Computed values

monoclinic Pb3Sn3SeS5 [Cm, monoclinic] (+1.5% biaxial strain in (100), no Poisson relaxation) was studied in DFT-r2SCAN (remark: without LO-TO splitting), where its highest optical phonon frequency at Γ equals 235 cm-1. tetragonal Be2CdZn2Te5 [I-4m2, tetragonal] was studied in DFT-r2SCAN (remark: without LO-TO splitting), where its highest optical phonon frequency at Γ equals 476 cm-1. orthorhombic HfTi2GeO8 [Imm2, orthorhombic] was studied in DFT-PBEsol, where its volume per atom equals 10.7 A^3/atom. Within DFT-r2SCAN, MgYSn2 [P4/mmm] (remark: without LO-TO splitting) is found to have a highest optical phonon frequency at Γ of 208 cm-1. Within HISS, tetragonal Ti2Rh [I4/mmm, tetragonal] (-1.2% (001) biaxial strain) is found to have a computed E_g of 0.00 eV. In the lab, unstrained Ti2Rh (phase not stated) shows a band gap of 0 eV (a metal, no gap). orthorhombic MgCdInBi [Pmmm, orthorhombic] (uniaxial strain ∥ [001]: -2.4%) was studied in DFT-PBEsol, where its volume per atom equals 24.6 A^3/atom. monoclinic KAgZn3O4 [Cm, monoclinic] was studied in r²SCAN+D4 (remark: doubtful), where its ⟨ε_∞⟩ equals 4.650 and its directionally averaged long-wavelength refractive index equals 2.156. rhombohedral MgRh5 [R32, rhombohedral] (+1.2% (0001) biaxial strain) was studied in DFT-r2SCAN, where its a-axis length equals 4.783 angstrom, its lattice constant c equals 12.93 angstrom, its ρ_calc equals 10.48 g/cm³, its average nearest-neighbour interatomic distance equals 2.648 angstrom, its shortest Mg–neighbor distance in the first coordination shell equals 2.684 angstrom and its maximum first-shell Mg–neighbour separation r_max equals 2.762 angstrom. cubic SrCaSc4O8 [F-43m, cubic] (+1.5% (110) biaxial strain) was studied in rigid-ion Morse (force field), where its softest optical mode frequency at q = 0 (negative if unstable) equals 144.2 cm-1. Within DFT-r2SCAN, orthorhombic Mo4Pt3Cu [Cmm2, orthorhombic] is found to have a ρ_calc of 14.50 g/cm³, an average nearest-neighbour interatomic distance of 2.692 angstrom, an a-axis length of 5.407 angstrom, a unit cell dimension b of 8.909 angstrom, a lattice constant c of 4.911 angstrom and a mean bond length between the Cu site and its 12 nearest neighbours of 2.750 angstrom. trigonal SbGa3N3As [P3m1, trigonal] was studied in DFT-HSE06, where its average DOS within approximately ±0.2 eV of the Fermi level equals 0.186 states/eV per atom. Within DFT-PBEsol, monoclinic ScInAl2N4 [C2/m, monoclinic] is found to have a m_e* of 0.57 m0.